In4Se3S in #10, freestanding sheet, 1 layer thick / r2SCAN+rVV10 / electron effective mass m* 0.21 m₀
Mg2AlGa3S4Se4 in #1 / r2SCAN / electron effective mass m* 0.26 m₀
Mo3S2Se4 in #8, freestanding sheet, 1 layer thick / HSE06+D3(BJ) / electron effective mass m* 0.43 m₀
NaLiTiTeO6 in R3 / rMS-RPBEl (remark: doubtful) / electron effective mass m* 1.19 m₀
C3NH5Br in #2, freestanding sheet, 1 layer thick / HLE17 (remark: doubtful) / electron effective mass m* 3.53 m₀
In2Al2AsSb3 in #1 / HSE12s / electron effective mass m* 0.08 m₀
Cs2K2Mg4Sb3As in #107 / r2SCAN / electron effective mass m* 0.19 m₀
Ca4GeS5 in #79 / r2SCAN (remark: doubtful) / electron effective mass m* 0.46 m₀
Sr2In2O5 in C2/m / r2SCAN / electron effective mass m* 0.29 m₀
ZrSe2 in P63mc, sheet, 1 layer / LDA (remark: doubtful: the gap is so narrow that the bands may be inverted) / electron effective mass m* 0.32 m₀
AgZn2BO4 in #121 / PBEsol / electron effective mass m* 0.27 m₀
HgVO3 in #2, freestanding sheet, 2-layer / EV93 (remark: doubtful) / electron effective mass m* 4.97 m₀